Calculated properties

formula, case, theory, remark, initial-state O 1s binding energy relative to the average for oxygen in the defect-free film [eV], "ΔEB(O 1s, initial state) with respect to the same site in the defect-free cell [eV]"
non-crystalline Ga-Zn oxide of metal composition Ga:Zn = 2:1, "O atom (bonded to 2 Ga and 1 Zn; 3.32 Å from the defect) at an O vacancy holding two H (charge +2; as one H on metal and a hydroxyl; the missing O was bonded to 2 Ga and 2 Zn; nearest metals Ga at 1.7 Å, Ga at 2.3 Å, Zn at 2.4 Å, Zn at 2.5 Å and Ga at 3.5 Å)", DFT-r2SCAN, "not checked against measurements; a learned potential made the glass; without the cell's charged background, about 0.2 eV higher per unit of positive charge; with the core hole its sign may differ", 0.26, 0.06
non-crystalline In-Zn oxide of metal composition In:Zn = 5:1, "O atom (bonded to 3 In and 1 Zn; 1.92 Å from the defect) at an O vacancy (charge +2; the missing O was bonded to 4 In; nearest metals In at 1.8 Å, In at 2.4 Å, In at 2.9 Å, In at 3.0 Å and Zn at 3.2 Å)", DFT-r2SCAN, "not checked against measurements; a learned potential made the glass; without the cell's charged background, about 0.2 eV higher per unit of positive charge; with the core hole its sign may differ", 0.09, 0.53
non-crystalline In-Zn oxide of metal composition In:Zn = 1:3, "O atom (bonded to 4 Zn; 3.27 Å from the defect) at interstitial H (charge -1; as a hydroxyl; nearest metals Zn at 2.4 Å, Zn at 2.9 Å, In at 2.9 Å, Zn at 2.9 Å and In at 3.0 Å)", DFT-r2SCAN, "not checked against measurements; a learned potential made the glass; it may ionize in a larger cell; metals trap two of the electrons, and in HSE06 such forms are almost never as stable as charge +1; includes a lasting rearrangement of the glass; without the cell's charged background, about 0.2 eV higher per unit of positive charge; with the core hole its sign may differ", -0.31, -0.31
amorphous oxide with a metal composition of In:Ga:Zn = 1:3:6, "O atom (bonded to 1 In, 1 Ga and 2 Zn; 2.38 Å from the defect) at an O vacancy with one H 2.9 Å away (charge -1; as H on metal; the missing O was bonded to 1 Ga and 3 Zn; the metals nearest to the vacant site are Zn at 1.7 Å, Ga at 1.7 Å, Zn at 1.7 Å, Zn at 2.6 Å and Zn at 2.9 Å)", DFT-r2SCAN, "not checked against measurements; a learned potential made the glass; metals trap two of the electrons, and in HSE06 such forms are almost never as stable as charge +1; without the cell's charged background, about 0.2 eV higher per unit of positive charge; with the core hole its sign may differ", 0.64, -0.05